r2SCAN meta-GGA predicts that a complex of hydrogen in an interstitial position and hydrogen in an interstitial position in sapphire (aluminum oxide) (charge +2, C1 symmetry, atom: one of the defect's two H, with 1 O as neighbours) has a single-atom (Einstein) wavenumber (stiffest axis, with all other atoms held) of 3120 cm-1, a single-atom (Einstein) wavenumber (middle axis, with all other atoms held) of 1245 cm-1 and a single-atom (Einstein) wavenumber (softest axis, with all other atoms held) of 983 cm-1.